Simulation summary

Formula & Space group & System & Method & Remark & Result & observed \\
\hline
SiGe₄C & No. 156 & +2.25% uniaxial strain along [1-100], other dimensions held & GFN1-xTB (tight binding) & - & minimum optical phonon frequency ω_min at the Γ point (imaginary modes negative) 48.11 1/cm & - \\
Rb₂TeO₄ & No. 121 & - & SevenNet-0+D3(BJ) (machine-learned potential) & - & minimum optical phonon frequency ω_min at the Γ point (imaginary modes negative) 29.65 1/cm & - \\
Ti₃C & No. 65 & - & PBEsol & - & minimum optical phonon frequency ω_min at the Γ point (imaginary modes negative) 189.2 1/cm & - \\
CuZn2Ge & Pmm2 & - & HSE06 & - & minimum optical phonon frequency ω_min at the Γ point (imaginary modes negative) 48.64 1/cm & - \\
HfSnSe₂Te₂ & No. 164 & -3.6% uniaxial strain along [0001] & rVV10 & - & minimum optical phonon frequency ω_min at the Γ point (imaginary modes negative) 26.71 1/cm & - \\
BiSbAlS₄Br & No. 8 & - & HSE06+D3(BJ) & - & minimum optical phonon frequency ω_min at the Γ point (imaginary modes negative) 55.73 1/cm & - \\
K₂NaNbSe₄ & No. 121 & - & AM05 & - & minimum optical phonon frequency ω_min at the Γ point (imaginary modes negative) 55.77 1/cm & - \\
Pt₃SeS₅ & No. 156 & - & r2SCAN+D3(BJ) & - & minimum optical phonon frequency ω_min at the Γ point (imaginary modes negative) 27.81 1/cm & - \\
Y₃AsTe₂ & No. 164 & +0.75% biaxial strain in the (0001) plane & r2SCAN & - & minimum optical phonon frequency ω_min at the Γ point (imaginary modes negative) 81.04 1/cm & - \\
palmierite-type Ba₃P₂O₈ & - & +2.25% shear strain between [1-100] and [11-20] & PBEsol & - & minimum optical phonon frequency ω_min at the Γ point (imaginary modes negative) 56.86 1/cm; ⟨ε_∞⟩ 3.383; long-wavelength refractive index n_∞ averaged over polarisation directions 1.839 & unstrained Ba3P2O8 (R-3m): refractive index = 1.514 (at 589 nm, least principal value) \\
Sc₆O & No. 162 & -4.5% uniaxial strain along [0001] & SevenNet-l3i5 (machine-learned potential) & - & minimum optical phonon frequency ω_min at the Γ point (imaginary modes negative) 141.0 1/cm & - \\
HfCo2Cu & P4/mmm & - & LDA & - & minimum optical phonon frequency ω_min at the Γ point (imaginary modes negative) 147.3 1/cm & - \\
Lu2OSeF2 & R-3m & -2% biaxial strain in the (11-20) plane & r2SCAN & - & minimum optical phonon frequency ω_min at the Γ point (imaginary modes negative) 55.23 1/cm; ⟨ε_∞⟩ 4.637; long-wavelength refractive index n_∞ averaged over polarisation directions 2.153 & - \\
antiperovskite Ni₃CuN & - & - & SOGGA11 & - & minimum optical phonon frequency ω_min at the Γ point (imaginary modes negative) 122.9 1/cm & - \\
BaCaIr₂Ge₆ & No. 38 & at 6 GPa & MACE-MPA-0 (machine-learned potential) & - & minimum optical phonon frequency ω_min at the Γ point (imaginary modes negative) 79.25 1/cm & - \\
MgZrZn & No. 129 & +1.2% biaxial strain in the (001) plane & PET-MAD-S 1.6 (machine-learned potential) & doubtful: it relaxed to a cell whose proportions differ from the given one's by over 8% & minimum optical phonon frequency ω_min at the Γ point (imaginary modes negative) 85.29 1/cm & - \\
Sc₄Se₃STe₂ & No. 5 & +2% biaxial strain in the (010) plane, other dimensions held & r2SCAN & - & minimum optical phonon frequency ω_min at the Γ point (imaginary modes negative) 33.71 1/cm; ⟨ε_∞⟩ 9.013; long-wavelength refractive index n_∞ averaged over polarisation directions 3.002 & - \\
Rb₃CdH₅ & No. 140 & +2.4% biaxial strain in the (001) plane, other dimensions held & PBEsol & - & minimum optical phonon frequency ω_min at the Γ point (imaginary modes negative) 26.98 1/cm; ⟨ε_∞⟩ 3.169; long-wavelength refractive index n_∞ averaged over polarisation directions 1.780; birefringence (n_e − n_o) 0.026 & - \\
MgLaNi2P2 & P-3m1 & - & HSE06 & - & minimum optical phonon frequency ω_min at the Γ point (imaginary modes negative) 117.4 1/cm & - \\
Y₂ZrP₃ & No. 139 & -1% biaxial strain in the (001) plane & PET-OMat-S (machine-learned potential) & - & minimum optical phonon frequency ω_min at the Γ point (imaginary modes negative) 100.7 1/cm & - \\
AuGaSe₂ & No. 5 & - & PBEsol & - & minimum optical phonon frequency ω_min at the Γ point (imaginary modes negative) 49.40 1/cm; ⟨ε_∞⟩ 10.80; long-wavelength refractive index n_∞ averaged over polarisation directions 3.286 & - \\
SnHfO4 & Pmmm & on the lattice of SnGeO4 & HSE06 & - & minimum optical phonon frequency ω_min at the Γ point (imaginary modes negative) -151.6 1/cm & - \\
K3Ta2BiO9 & P-3m1 & +1.5% biaxial strain in the (0001) plane & MACE-MPA-0 (machine-learned potential) & - & minimum optical phonon frequency ω_min at the Γ point (imaginary modes negative) 103.9 1/cm & - \\
Mg₂C & No. 225 & +2.25% biaxial strain in the (110) plane & r2SCAN & - & minimum optical phonon frequency ω_min at the Γ point (imaginary modes negative) 351.2 1/cm; ⟨ε_∞⟩ 8.054; long-wavelength refractive index n_∞ averaged over polarisation directions 2.838 & - \\